sinoite (Si₂N₂O), F-O pair (F(O)–O(N)), charge +1, spin 1/2, about C1 symmetry, nucleus: N with 3 Si at 1.71 to 1.74 Å, 1.71 Å from the atom with the most spin by r²SCAN on HSE06 geometries (remark: this charge is never the stable one; in a test radical the isotropic part was over 25% off the all-electron value) → isotropic ¹⁴N hyperfine coupling a 23.1 MHz, axial ¹⁴N hyperfine coupling b (A∥ = a + 2b) 2.30 MHz
reaction CoCp2* → Co(cyclo[CCHCHCHCH])(Cp)* + H* on Co/Si-terminated CoSi(100) precovered with 14.1 Si per nm², A = 1.56 nm² by rev-vdW-DF2 (remark: this method missed its lab check on clean surfaces' barriers) → activation barrier from the adsorbed reactant 0.57 eV, energy of the transition state relative to the gas-phase reactant -0.66 eV, energy of the transition state less that on the clean surface, both relative to the gas 0.55 eV
a bilayer of PtSSe (Se-Pt-S from the bottom) on ZrS2 in AbC CbA stacking, sites lettered from the bottom, anions in capitals, strained to a common lattice by optB86b-vdW (remark: not checked against measurements) → electrostatic potential step (vacuum above minus below) -457.9 mV
CoSi₂(111) (bare, Si-Co-Si termination), O atom (bonded to C and Ti) of intact adsorbed Ti(OMe)4, areal coverage of 0.91 per square nanometer by PBEsol ΔSCF on r²SCAN+rVV10 geometries (remark: not checked against measurements; the hole is probably overscreened in this small cell) → core-level O 1s binding-energy shift (relative to O bonded to C and Ti in gaseous Ti(OMe)4, after adding the adsorbate-free surface's work function) -0.07 eV
monoclinic ZrO₂, Pd atom occupying a Zr lattice site (Pd(Zr)), charge +2, spin 1, about C1 symmetry, nucleus: O with 3 Zr at 2.03 to 2.22 Å, 2.72 Å from the atom with the most spin by HSE (remark: a lower, rearranged state exists) → principal ¹⁷O hyperfine value (smallest in size) -0.26 MHz, principal ¹⁷O hyperfine value (middle in size) -0.99 MHz, principal ¹⁷O hyperfine value (largest in size) -15.0 MHz, core-polarization part of the isotropic ¹⁷O hyperfine coupling 4.33 MHz
AlN, Tc atom occupying an Al lattice site (Tc(Al)), charge +1, spin 1/2, about Cs symmetry, nucleus: Al with 4 N at 1.89 to 1.91 Å, 3.22 Å from the atom with the most spin by PBEsol on HSE06 geometries → quadrupole coupling eQVzz/h of ²⁷Al -1.71 MHz, net spin on the atom (in its Voronoi cell) 0.007 electrons
freestanding Al₂O₃ thin film with (001) surfaces and 6 cation layers derived from the bulk θ structure (C2/m), 11.8 × 2.9 × 5.6 Å cell setting, -2% equibiaxial strain, adsorbate-free by r²SCAN+rVV10 (remark: not checked against measurements) → surface stress along the cell's 2.85 Å edge (positive if tensile) -0.73 N/m, surface stress perpendicular to the cell's 2.85 Å edge (positive if tensile) 3.51 N/m
bare a-InGaZnO₄ (amorphous InGaZnO₄) surface, band of the antisymmetric C-H stretch of CH3 bonded to Ga (2 modes per cell) at the reacting site after the step AlMe2* → AlMe* + Me* (earlier: AlMe3 monomer dissociates at its bond to Me), simulation cell of 1.2 nm² by r²SCAN+rVV10 (remark: such values missed their lab check in r2SCAN+rVV10; one small patch, and a learned potential made the glass; the product may have lower forms) → harmonic wavenumber of the band's lowest mode 3114 cm-1, harmonic wavenumber of the band's highest mode 3135 cm-1